Formula; Symmetry; System; Method; Remark; Result
famatinite Cu3SbS4; I-42m; -; Meep, on r2SCAN; -; "extinction ratio of the wire-grid polariser at a wavelength of 365 nm 18.8 dB; 365 nm transmittance as a wire-grid polarizer 69 %"
Heusler Co2HfSn; Fm-3m, No. 225; -; Meep, on r2SCAN; -; "extinction ratio of the wire-grid polariser at a wavelength of 365 nm 51.7 dB; 365 nm transmittance as a wire-grid polarizer 59 %"
PrPd2Sn4; Pnma, No. 62; -; Meep, on r2SCAN+rVV10; -; "extinction ratio of the wire-grid polariser at a wavelength of 365 nm 28.3 dB; 365 nm transmittance as a wire-grid polarizer 68 %"
MnP-type RuP; -; -; Meep, on r2SCAN; -; "extinction ratio of the wire-grid polariser at a wavelength of 365 nm 37.2 dB; 365 nm transmittance as a wire-grid polarizer 63 %"
HfBi; Cmcm; -; Meep, on r2SCAN; -; "extinction ratio of the wire-grid polariser at a wavelength of 365 nm 37.9 dB; 365 nm transmittance as a wire-grid polarizer 64 %"
ordered Mg0.5Zn0.5Al; Cmcm, No. 63; -; Meep, on r2SCAN; -; "extinction ratio of the wire-grid polariser at a wavelength of 365 nm 30.7 dB; 365 nm transmittance as a wire-grid polarizer 82 %"
Mg3ZnGa3; C2/m, No. 12; gap: HSE06, wavelength: 365, period: 100, width: 30, height: 150; Meep, on PBEsol; -; "extinction ratio of the wire-grid polariser at a wavelength of 365 nm 28.4 dB; 365 nm transmittance as a wire-grid polarizer 80 %"
9R-BaMnO3; R-3m; gap: G0W0, wavelength: 365, period: 100, width: 30, height: 150; Meep, on r2SCAN with the gap of VASP's G₀W₀@r2SCAN; -; "extinction ratio of the wire-grid polariser at a wavelength of 365 nm 1.3 dB; 365 nm transmittance as a wire-grid polarizer 95 %"
ZnGa4As4S; R3m, No. 160; -; Meep, on r2SCAN with the gap of HSE06; -; "extinction ratio of the wire-grid polariser at a wavelength of 365 nm 26.5 dB; 365 nm transmittance as a wire-grid polarizer 66 %"
AgSnF6; P-1, No. 2; gap: G0W0, wavelength: 365, period: 100, width: 30, height: 150; Meep, on r2SCAN with the gap of VASP's G₀W₀@r2SCAN; -; "extinction ratio of the wire-grid polariser at a wavelength of 365 nm 0.0 dB; 365 nm transmittance as a wire-grid polarizer 96 %"
Cs2Mg5Ga3; I4/mmm, No. 139; -; Meep, on r2SCAN; -; "extinction ratio of the wire-grid polariser at a wavelength of 365 nm 25.3 dB; 365 nm transmittance as a wire-grid polarizer 71 %"
Pd2CrSe4; C2/m, No. 12; gap: HSE06, wavelength: 365, period: 100, width: 30, height: 150; Meep, on r2SCAN; -; "extinction ratio of the wire-grid polariser at a wavelength of 365 nm 20.1 dB; 365 nm transmittance as a wire-grid polarizer 64 %"
GeSe2; P-3m1, No. 164; gap: HSE06, wavelength: 365, period: 100, width: 30, height: 150; an index that was given by hand; with an index that was given by hand; "extinction ratio of the wire-grid polariser at a wavelength of 365 nm 19.9 dB; 365 nm transmittance as a wire-grid polarizer 70 %; n (film, λ = 365 nm) 3.04; imaginary refractive index k of the film at 365 nm 1.32"
PtInGe; P4/nmm, No. 129; -; Meep, on r2SCAN; -; "extinction ratio of the wire-grid polariser at a wavelength of 365 nm 24.0 dB; 365 nm transmittance as a wire-grid polarizer 65 %"
Sc6SbSe3; P21/m; -; Meep, on r2SCAN; -; "extinction ratio of the wire-grid polariser at a wavelength of 365 nm 17.3 dB; 365 nm transmittance as a wire-grid polarizer 65 %"
Dy4Hg5Zn2; P2/m; -; Meep, on r2SCAN+rVV10; -; "extinction ratio of the wire-grid polariser at a wavelength of 365 nm 21.4 dB; 365 nm transmittance as a wire-grid polarizer 64 %"
Ta3VS6; P6322, No. 182; -; Meep, on r2SCAN+rVV10; -; "extinction ratio of the wire-grid polariser at a wavelength of 365 nm 19.2 dB; 365 nm transmittance as a wire-grid polarizer 71 %"
TbPt2Cu3; P6/mmm; -; Meep, on r2SCAN; -; "extinction ratio of the wire-grid polariser at a wavelength of 365 nm 23.1 dB; 365 nm transmittance as a wire-grid polarizer 66 %"
Pt4Cu3Ga; Pmmm, No. 47; -; Meep, on r2SCAN; -; "extinction ratio of the wire-grid polariser at a wavelength of 365 nm 26.0 dB; 365 nm transmittance as a wire-grid polarizer 67 %"
Sc3SbSe2; C2/c, No. 15; -; Meep, on r2SCAN; -; "extinction ratio of the wire-grid polariser at a wavelength of 365 nm 19.9 dB; 365 nm transmittance as a wire-grid polarizer 67 %"
TiCrAs2; Pmma, No. 51; -; Meep, on r2SCAN; -; "extinction ratio of the wire-grid polariser at a wavelength of 365 nm 28.9 dB; 365 nm transmittance as a wire-grid polarizer 65 %"
Pt5ZnGa2; Cmmm, No. 65; -; Meep, on r2SCAN; -; "extinction ratio of the wire-grid polariser at a wavelength of 365 nm 27.1 dB; 365 nm transmittance as a wire-grid polarizer 66 %"
YTiPd; P4/nmm, No. 129; -; Meep, on r2SCAN; -; "extinction ratio of the wire-grid polariser at a wavelength of 365 nm 22.2 dB; 365 nm transmittance as a wire-grid polarizer 65 %"
FeCo3Ge; Cmcm, No. 63; -; Meep, on r2SCAN+rVV10; -; "extinction ratio of the wire-grid polariser at a wavelength of 365 nm 30.0 dB; 365 nm transmittance as a wire-grid polarizer 66 %"